First-principles data

Crystal; Space group; Method; Result
Yb₂CuOsO₆; C2/m; r²SCAN+U; "bare plasma frequency ω_pl 0.44 eV; root mean square (RMS) electron velocity on the Fermi surface 0.23 ×10⁵ m/s; product of resistivity and mean free path 75.3 ×10⁻¹⁶ Ω m²; lowest plasma frequency ω_p 0.28 eV; largest principal plasma frequency 0.52 eV; ρ × λ (best axis) 59.9 ×10⁻¹⁶ Ω m²"
LuMn₂; Cmcm; r2SCAN meta-GGA; "bare plasma frequency ω_pl 2.53 eV; root mean square (RMS) electron velocity on the Fermi surface 2.51 ×10⁵ m/s; product of resistivity and mean free path 20.6 ×10⁻¹⁶ Ω m²; lowest plasma frequency ω_p 1.83 eV; largest principal plasma frequency 3.52 eV; ρ × λ (best axis) 11.4 ×10⁻¹⁶ Ω m²"
Pd₂SnSi; P2₁/m; r2SCAN meta-GGA; "bare plasma frequency ω_pl 5.43 eV; root mean square (RMS) electron velocity on the Fermi surface 8.25 ×10⁵ m/s; product of resistivity and mean free path 14.3 ×10⁻¹⁶ Ω m²; lowest plasma frequency ω_p 5.01 eV; largest principal plasma frequency 5.97 eV; ρ × λ (best axis) 12.1 ×10⁻¹⁶ Ω m²"
Au3Bi5Sb; P31m; r²SCAN+rVV10; "bare plasma frequency ω_pl 6.87 eV; root mean square (RMS) electron velocity on the Fermi surface 10.3 ×10⁵ m/s; product of resistivity and mean free path 11.4 ×10⁻¹⁶ Ω m²; lowest plasma frequency ω_p 6.19 eV; largest principal plasma frequency 7.19 eV; ρ × λ (best axis) 10.7 ×10⁻¹⁶ Ω m²"
Nb₂PtGa; P4/mmm; r2SCAN meta-GGA; "bare plasma frequency ω_pl 5.77 eV; root mean square (RMS) electron velocity on the Fermi surface 5.33 ×10⁵ m/s; product of resistivity and mean free path 8.54 ×10⁻¹⁶ Ω m²; lowest plasma frequency ω_p 4.66 eV; largest principal plasma frequency 6.25 eV; ρ × λ (best axis) 7.55 ×10⁻¹⁶ Ω m²"
RhAu3Zn6; P21/m; r2SCAN meta-GGA; "bare plasma frequency ω_pl 5.55 eV; root mean square (RMS) electron velocity on the Fermi surface 8.20 ×10⁵ m/s; product of resistivity and mean free path 14.1 ×10⁻¹⁶ Ω m²; lowest plasma frequency ω_p 4.53 eV; largest principal plasma frequency 6.15 eV; ρ × λ (best axis) 12.2 ×10⁻¹⁶ Ω m²"
Ti₃NbIn₂; P3̄m1; r2SCAN meta-GGA; "bare plasma frequency ω_pl 2.57 eV; root mean square (RMS) electron velocity on the Fermi surface 2.55 ×10⁵ m/s; product of resistivity and mean free path 19.8 ×10⁻¹⁶ Ω m²; lowest plasma frequency ω_p 2.49 eV; largest principal plasma frequency 2.61 eV; ρ × λ (best axis) 19.3 ×10⁻¹⁶ Ω m²"
Ti₄Zn₅; I4/mmm; r2SCAN meta-GGA; "bare plasma frequency ω_pl 2.36 eV; root mean square (RMS) electron velocity on the Fermi surface 2.88 ×10⁵ m/s; product of resistivity and mean free path 28.1 ×10⁻¹⁶ Ω m²; lowest plasma frequency ω_p 2.01 eV; largest principal plasma frequency 2.93 eV; ρ × λ (best axis) 20.0 ×10⁻¹⁶ Ω m²"
manganese mononitride; F4̄3m; r2SCAN meta-GGA; "bare plasma frequency ω_pl 4.22 eV; root mean square (RMS) electron velocity on the Fermi surface 3.20 ×10⁵ m/s; product of resistivity and mean free path 9.80 ×10⁻¹⁶ Ω m²"
Ti5AuSb3; P63/mcm; r2SCAN meta-GGA; "bare plasma frequency ω_pl 2.42 eV; root mean square (RMS) electron velocity on the Fermi surface 3.08 ×10⁵ m/s; product of resistivity and mean free path 27.6 ×10⁻¹⁶ Ω m²; lowest plasma frequency ω_p 2.08 eV; largest principal plasma frequency 2.98 eV; ρ × λ (best axis) 19.7 ×10⁻¹⁶ Ω m²"
La₂Pd₄AgAs₃; P4̄m2; r2SCAN meta-GGA; "bare plasma frequency ω_pl 3.42 eV; root mean square (RMS) electron velocity on the Fermi surface 4.85 ×10⁵ m/s; product of resistivity and mean free path 21.5 ×10⁻¹⁶ Ω m²; lowest plasma frequency ω_p 2.26 eV; largest principal plasma frequency 3.87 eV; ρ × λ (best axis) 17.2 ×10⁻¹⁶ Ω m²"
Sc₃MgC; Pm3̄m; r2SCAN meta-GGA; "bare plasma frequency ω_pl 2.04 eV; root mean square (RMS) electron velocity on the Fermi surface 2.70 ×10⁵ m/s; product of resistivity and mean free path 35.2 ×10⁻¹⁶ Ω m²; charge-current spin polarization P_j -90 %"